First-principles data

With r2SCAN meta-GGA, we obtain for an O atom (bonded to 1 In and 2 Ga; 3.26 Å from the defect) at an O vacancy (charge +2; the missing O was bonded to 1 In, 1 Ga and 1 Zn; nearest metals Zn at 2.0 Å, In at 2.3 Å, Ga at 2.9 Å, Zn at 3.2 Å and Ga at 3.3 Å) in low-density non-crystalline InGaZnO4 (mass density 4.75 g/cm³) (remark: not checked against measurements; a learned potential made the glass; without the cell's charged background, about 0.2 eV higher per unit of positive charge; with the core hole its sign may differ) an initial-state O 1s binding-energy shift (relative to its element's mean in the defect-free film) of 0.42 eV and an initial-state O 1s binding-energy shift (relative to the same atom without the defect) of 0.21 eV.